DFT results

Li₄SeO₅ (C2/c), C substitutional on O (C(O)), 8f site at (0.09, 0.18, 0.93), most favorable growth conditions for the defect
functional: r²SCAN with HSE06 band edges
remark: further charges may be stable
formation energy (charge +2, Fermi level at VBM): 3.22 eV
formation energy (charge +1, Fermi level at VBM): 4.21 eV
formation energy (charge 0, Fermi level at VBM): 6.93 eV

AgGaGeS₄ (silver gallium germanium sulfide) (I-4), Sb substitutional on Ge (Sb(Ge)), at the defect's most favorable μ limit
functional: r²SCAN with HSE06 band edges
formation energy (charge +1, Fermi level at VBM): -0.28 eV
formation energy (charge 0, Fermi level at VBM): 1.13 eV
formation energy (charge -1, Fermi level at VBM): 2.78 eV

orthorhombic zirconium phosphate tungstate, H in an interstitial position (Hᵢ), at the defect's most favorable μ limit
functional: r²SCAN with HSE06 band edges
formation energy (charge +1, Fermi level at VBM): -2.23 eV
formation energy (charge 0, Fermi level at VBM): 1.67 eV
formation energy (charge -1, Fermi level at VBM): 5.92 eV

Li₄TaNb₃O₁₂ (R3), Cr substitutional on Li (Cr(Li)), 3a site, fractional coordinates 0, 0, 0.5, growth limit where the defect forms most readily
functional: r²SCAN with HSE06 band edges
remark: further charges may be stable
formation energy (charge +5, Fermi level at VBM): -12.28 eV
formation energy (charge +4, Fermi level at VBM): -10.96 eV
formation energy (charge +3, Fermi level at VBM): -9.56 eV
formation energy (charge +2, Fermi level at VBM): -7.69 eV
formation energy (charge +1, Fermi level at VBM): -3.41 eV

γ-BIBO, B interstitial (Bᵢ), at the defect's most favorable μ limit
functional: r²SCAN with HSE06 band edges
remark: further charges may be stable
formation energy (charge +3, Fermi level at VBM): -5.03 eV

monoclinic yttrium sesquioxide (C2/m), O-site vacancy (V(O)), 4i site, fractional coordinates 0.03, 0, 0.66, growth regime where this defect forms most readily
functional: r²SCAN with HSE06 band edges
remark: further charges may be stable
formation energy (charge +2, Fermi level at VBM): -7.44 eV
formation energy (charge +1, Fermi level at VBM): -3.75 eV
formation energy (charge 0, Fermi level at VBM): 0.62 eV
formation energy (charge -1, Fermi level at VBM): 5.74 eV
formation energy (charge -2, Fermi level at VBM): 11.16 eV

In₃AsSe₆ (P-1), Se interstitial (Seᵢ), at the defect's most favorable μ limit
functional: r²SCAN+rVV10 with HSE06 band edges
formation energy (charge +4, Fermi level at VBM): 1.16 eV
formation energy (charge +3, Fermi level at VBM): 0.54 eV
formation energy (charge +2, Fermi level at VBM): 0.22 eV
formation energy (charge +1, Fermi level at VBM): 0.96 eV
formation energy (charge 0, Fermi level at VBM): 0.83 eV
formation energy (charge -1, Fermi level at VBM): 2.38 eV

BaGe₂O₅ (barium digermanate) (Cmce), Sb substitutional on Ge (Sb(Ge)), 8f site at (0, 0.17, 0.82), most favorable growth conditions for the defect
functional: r²SCAN with HSE06 band edges
remark: further charges may be stable
formation energy (charge +1, Fermi level at VBM): -2.60 eV
formation energy (charge -1, Fermi level at VBM): 5.14 eV